Calculated properties

Mg₂PdAu₈ in C2/m, monoclinic
functional: DFT-r2SCAN
density of states within about 0.4 eV of the Fermi level: 0.263 states/eV per atom

TiTa₂NbC₄ in P4/mmm, tetragonal, neutral Ta on the Nb site, supercell of 32 atoms
functional: DFT-r2SCAN
density of states within about 0.4 eV of the Fermi level: 0.305 states/eV per atom

BaPdBiSb in P21/m, neutral Ba vacancy, 32-atom cell
functional: DFT-PBEsol
density of states within about 0.4 eV of the Fermi level: 0.420 states/eV per atom

RhIn5 in Pmma, Pb substituting for In (site 2 of 4), 1 in 20
functional: optB88-vdW
density of states within about 0.4 eV of the Fermi level: 0.380 states/eV per atom

Fe13Si3 in Pm-3m
functional: DFT-r2SCAN
density of states within about 0.4 eV of the Fermi level: 0.690 states/eV per atom
spin polarisation near the Fermi level: -44.33 %
largest spin moment on one atom: 2.864 μB

Si₂CGe in Cmm2, orthorhombic
functional: DFT-PBEsol
density of states within about 0.4 eV of the Fermi level: 0.082 states/eV per atom

Mg₃Y₃PtPd₂ in P31m, trigonal, neutral Mg on the Pd site, supercell of 54 atoms
functional: DFT-HSE06
density of states within about 0.4 eV of the Fermi level: 0.601 states/eV per atom

TaNb₂MoS₈ in Cm, monoclinic, neutral Ta interstitial, supercell of 24 atoms
functional: vdW-DF2
remark: doubtful: the cells may differ in a second way, such as a distortion that only some of them made, so their differences needn't come from the stated change
density of states within about 0.4 eV of the Fermi level: 0.431 states/eV per atom